Formula & Symmetry & Case & Functional & Remark & Result \\
\hline
RbNa2Bi & Fm-3m & - & PBEsol & - & G_VRH 11.05 GPa; VRH Young's modulus 27.34 GPa; stiffness matrix element C11 30.42 GPa; stiffness matrix element C12 10.76 GPa; stiffness matrix element C44 11.95 GPa; Poisson's ratio (Hill) 0.237 \\
SbGaF6 & R-3 & - & r2SCAN & doubtful & directionally averaged hole effective mass (harmonic mean) 2.197 m0 \\
Mo2Cr2C3 & C2/m & - & r2SCAN & - & atomic volume 10.6 Å³ per atom \\
Gd2Mn2O7 & C2/m & - & PBEsol & - & net magnetization 1.82 μB per atom \\
TaV2S3Se3 & Cm & on the lattice of TaMo2S3Se3 & rev-vdW-DF2 & - & avg. NN distance r_NN 2.435 Å; average distance from the V site to its 6 nearest neighbors 2.454 Å \\
MnRh4CuGa2 & P4/mmm & - & PBEsol & - & a-axis lattice constant 4.195 Å; unit cell dimension c 5.953 Å; mass density 10.61 g/cc; avg. NN distance r_NN 2.572 Å \\
Ni3InSn2 & P6/mmm & - & MACE-MPA-0 (machine-learned potential) & - & stiffness matrix element C44 50.75 GPa; Poisson's ratio (Hill) 0.277; v_L (polycrystal) 4.559 km s⁻¹; polycrystalline transverse sound velocity 2.531 km s⁻¹; Debye temperature from elastic constants 323.6 K \\
Ti2Ta5 & I4/mmm & -3.6% biaxial strain in the (100) plane & SG4 & - & density of electronic states g(E) within roughly 0.2 eV on either side of the Fermi level 1.620 states/eV per atom; E_strained − E_unstrained 27.86 meV/atom; mean in-plane stress σ_∥ (positive = tensile) -6.226 GPa \\
HfTi5Sn4 & P4/m & - & PBEsol & - & E_form -0.33 eV per atom \\
Sn5Pb4Si3 & P3m1 & at the lattice parameters of Sn5Ge4Si3 & r2SCAN & - & density of electronic states g(E) within roughly 0.4 eV on either side of the Fermi level 0.170 states/eV per atom \\
MgGa6Al & P4/mmm & - & PET-OMat-S (machine-learned potential) & without LO-TO splitting & ω_max(Γ) 200 cm^-1 \\
Ni3AgSn2Sb & Cm & +3% (100) biaxial strain & HSE06 & - & atomic volume 17.6 Å³ per atom \\
Cs2NbO3F & I4mm & - & vdW-DF2 & doubtful & electron effective mass 0.48 m0 \\
CrTiH5 & Immm & - & HSE06 & doubtful: it includes the strain energy of another functional's geometry & E_form 0.05 eV per atom \\
Sn3Si & I-42d & - & SevenNet-0 (machine-learned potential) & - & atomic volume 25.9 Å³ per atom \\
InGa4As3Sb2 & Imm2 & - & MACE-MPA-0 (machine-learned potential) & without LO-TO splitting & ω_max(Γ) 230 cm^-1 \\
WCu4 & I4/m & on the lattice of WNi4 & PET-OMat-S (machine-learned potential) & - & stiffness matrix element C11 308.6 GPa; stiffness matrix element C12 214.7 GPa; stiffness matrix element C13 288.1 GPa; stiffness matrix element C33 256.1 GPa; stiffness matrix element C44 97.89 GPa \\
Mn4CoAl5 & P4/mmm & -0.5% biaxial strain in the (001) plane & r2SCAN & - & atomic volume 12.9 Å³ per atom \\
EuNiCu2 & R3m & - & PET-OMat-S (machine-learned potential) & - & G_VRH 29.75 GPa; VRH Young's modulus 77.24 GPa; stiffness matrix element C11 145.8 GPa; stiffness matrix element C12 57.23 GPa; stiffness matrix element C13 24.08 GPa; stiffness matrix element C33 94.97 GPa \\
ZnLuAlTe4 & I-4 & - & PBEsol & - & bulk modulus B 26 GPa \\
SnGePb4 & P-3m1 & - & PBEsol & - & density of electronic states g(E) within roughly 0.4 eV on either side of the Fermi level 0.283 states/eV per atom \\
PbAl2O4 & P2_1/m & - & SevenNet-l3i5+D3(BJ) (machine-learned potential) & without LO-TO splitting & ω_max(Γ) 724 cm^-1 \\
Sc4LiCu2Zn & R-3m & - & r2SCAN & - & mass density 4.368 g/cc; avg. NN distance r_NN 2.832 Å; a-axis lattice constant 4.661 Å; unit cell dimension c 22.99 Å; average distance from the Li site to its 8 nearest neighbors 2.887 Å \\
Al4GaN4As & I-4m2 & -1.5% uniaxial strain parallel to [001] & HSE06 & - & density of electronic states g(E) within roughly 0.2 eV on either side of the Fermi level 0.074 states/eV per atom \\